Simulation summary

Within HSE06, 6H-Ba₄Ta₂O₉ in P6₃/m (ε_[11̄00] = +2.4%, uniaxial) is found to have a theoretical band gap of 5.59 eV. Fe₃Ni₂ in R3̄m was studied in PBEsol (remark: doubtful), where its theoretical band gap equals 0.00 eV. Within HSE06+D3(BJ), C₄H₄N₆S₂ in C2/c (2 GPa) is found to have a theoretical band gap of 4.81 eV. SbSeO in I4/mmm was studied in optB86b-vdW, where its theoretical band gap equals 0.00 eV.